Computed values

We ran r2SCAN+rVV10 on Co-site Nb (Nb_{Co}) in CsCl-type CoSi (Pm-3m) (1 in 16) (remark: doubtful) and found that its substitutional energy is 1.23 eV.
We ran DFT-PBEsol on rhombohedral Cu2Pt2Co(11-20) (R3m) (6.7 Å film) and found that its mean nearest-neighbour distance is 2.480 angstrom, its slab thickness between the outermost nuclei is 5.289 angstrom and its minimum interatomic distance is 2.286 angstrom.
We ran DFT-r2SCAN on In-site Li (Li_{In}) in WZ InP (1 in 18) and found that its cell length a is 4.143 angstrom, its c is 6.852 angstrom, its average nearest-neighbor distance at the 4-coordinate dopant site is 2.476 angstrom and its relative change in mean atomic volume is -0.952 %.
When the (10-10) surface of Rb3Na2AuSb2 (R-3m) (8.3 Å film) is calculated with r2SCAN+D4, the calculated band gap is 0.00 eV.